Calculated properties

Crystal, Symmetry, Method, Computed energy gap [eV]
MgYNiCu, No. 216, HISS+SOC, 0.00
Bi2Sb4Se3Te6, No. 8, HSE12s, 0.42